When the gas-phase reaction LiCl → Li + Cl is calculated with CCSD(T)//PBE0-D3(BJ) (remark: not checked against measurements), the bond dissociation enthalpy at 298 K is 460.8 kJ/mol. We ran HSE06 (relaxed in HSE06) on F occupying the oxygen site in amorphous 1:1:2 In-Ga-Zn oxide (nearest neighbors of the original O atom: Zn (1.98 Å), In (2.11 Å), Zn (2.13 Å), In (2.21 Å), EF = EC, vs. ½F2 and ½O2) (remark: a learned potential made the glass; not checked against measurements; one site in one model) and found that its formation energy (charge +1) is -0.62 eV and its formation energy (charge -1) is 1.40 eV. When a short-circuited TiN(001)/KNbO3(001)/TiN(001) heterostructure with KNbO3 in the tetragonal P4mm phase (17 cation planes thick, ending in KO, rock-salt TiN strained to fit the film, abrupt single-domain model, polarity named as it started, planes counted from the interface that the polarization points away from) is calculated with r²SCAN+rVV10 (remark: not checked against measurements; the electrode is strained by up to 6.0%; the film lost most of its polarization as it relaxed), the mean cation Bader charge in cation plane 1 is 0.80 e, the mean cation Bader charge in cation plane 2 is 2.77 e, the mean cation Bader charge in cation plane 3 is 0.83 e, the mean cation Bader charge in cation plane 4 is 2.82 e, the mean cation Bader charge in cation plane 5 is 0.83 e and the mean cation Bader charge in cation plane 6 is 2.82 e. When interstitial O2 in low-density a-InGaZnO4 (5.24 g/cm³) (cavity-adjacent position occupied in the 0 charge state by spin-triplet O2, both O atoms uncoordinated by metal, εF at the CBM, chemical potential taken from O2 gas) is calculated with HISS (remark: a learned potential made the glass; not checked against measurements, and a related check on crystals missed; without dispersion; one site in one model), the formation energy (charge 0) is 0.11 eV, the formation energy (charge -1) is -0.67 eV and the formation energy (charge -2) is -1.44 eV. We ran LDA on B1-phase GaN with Sc occupying 41.7% of cation sites (zero stress, one Ga28Sc20N48 special quasirandom structure (SQS)) (remark: the same calculation in r2SCAN+rVV10 missed its lab check) and found that its energy relative to the wurtzite phase is 201.4 meV per formula unit. When Mo(CO)6 adsorbed on a full inhibitor layer of pyrrole (bound by pyrrole → C4H4N* + ½ H2; 4.6 per nm²), less one molecule per cell, on bare Mo(110) (1.54 nm² cell) is calculated with r²SCAN+rVV10 (remark: not checked against measurements), the molecular adsorption energy (negative if bound) is -0.57 eV. When the reaction OH* + pyrrole → NC4H4* + H2O on amorphous HfO2 with 6.7 OH per nm² (1.19 nm² cell, gas at 10 Pa) is calculated with transition-state theory on r²SCAN+rVV10 (remark: this method missed its lab check on sticking probabilities; an approximate top, which may be no true saddle; one patch of a glass that a learned potential made), the log10 of the net rate per site in s⁻¹, ignoring competing reactions (150 °C) is -3.3, the log10 of the net rate per site in s⁻¹, ignoring competing reactions (250 °C) is -2.0, the log10 of the net rate per site in s⁻¹, ignoring competing reactions (350 °C) is -1.0 and the log10 of the net rate per site in s⁻¹, ignoring competing reactions (450 °C) is -0.3. When N occupying the oxygen site in amorphous 3:2:1 In-Ga-Zn oxide (average over sites) is calculated with HSE06 (relaxed in HSE06) (remark: a learned potential made the glass; not checked against measurements, and a related check on crystals missed), the reaction energy of filling the O vacancy (negative if favourable) (from ½N2, charge 0 when empty and -1 when filled, Fermi level at the conduction band minimum) is 0.16 eV and the reaction energy of filling the O vacancy (negative if favourable) (from ½N2, charge +2 when empty and -1 when filled, Fermi level at the conduction band minimum) is 0.22 eV.